Computed values

| crystal | symmetry | theory | result | expt. |
|---|---|---|---|---|
| Li3CuO3 | P42/mnm | r2SCAN | calculated energy band gap 1.6 eV | Li3CuO3 (phase not stated): band gap = 0.88 eV (298 K, n-type) |
| BaSrHf2O6 | P42/mcm | r2SCAN+rVV10 | mass density 8.01 g cm⁻³; E_compound − E_competing phases 16 meV atom⁻¹; crystal binding energy relative to isolated atoms 7.17 eV per atom | - |
| Pt2PdSi | Pnma | PBE | mass density 14.50 g cm⁻³; E_compound − E_competing phases 11 meV atom⁻¹; crystal binding energy relative to isolated atoms 5.39 eV per atom; total DOS at the Fermi energy 0.27 per eV per atom | - |
| YP2 | Pnma | r2SCAN | calculated energy band gap 0.0 eV | - |
| NaMgAlI6 | P-1 | diffusion Monte Carlo on cohesion (with LDA's fixed nodes, against r2SCAN) | diffusion Monte Carlo correction to the cohesive energy 0.05 eV per atom | - |
| Cs2PbF6 | Fm-3m | HSE06 | calculated energy band gap 5.8 eV | - |
| NaNH2 (sodium amide) | I-4 | r2SCAN | mass density 1.32 g cm⁻³; E_compound − E_competing phases 20 meV atom⁻¹; crystal binding energy relative to isolated atoms 3.03 eV per atom | NaNH2 (Fddd): density = 1.39 g/cm³ (298 K) |
| La2HgZrO6 | Pnnm | HSE06 | calculated energy band gap 4.0 eV | - |
| Hf5Re2 | P63/mmc | r2SCAN | mass density 14.89 g cm⁻³; E_compound − E_competing phases 156 meV atom⁻¹; crystal binding energy relative to isolated atoms 6.78 eV per atom; total DOS at the Fermi energy 0.86 per eV per atom | - |
| Rb4AuI3 | I4/mmm | r2SCAN | ΔHf -1.4 eV per atom | - |
| Ru2OsIr3Zn2 | P-6m2 | PBE | ΔHf -0.1 eV per atom | - |
| FrLiMg2Bi2 | P-3m1 | HSE06 | calculated direct band gap 0.93 eV | - |
| MoP2O7 | C2 | r2SCAN | mass density 3.73 g cm⁻³; E_compound − E_competing phases 20 meV atom⁻¹; crystal binding energy relative to isolated atoms 5.45 eV per atom | - |
| KSi2BO6 | P1 | DD-r2SCANH | DD-r²SCANH direct–fundamental gap difference Eg,dir − Eg 0.00 eV | - |
| LiOsWO6 | Pbcn | r2SCAN+rVV10 | mass density 8.27 g cm⁻³; crystal binding energy relative to isolated atoms 5.80 eV per atom | - |
| LiNiO2 (lithium nickel oxide) | I41/amd | r2SCAN+U | mass density 4.92 g cm⁻³; E_compound − E_competing phases 30 meV atom⁻¹; total DOS at the Fermi energy 0.15 per eV per atom | LiNiO2 (R-3m): density = 4.8 g/cm³ |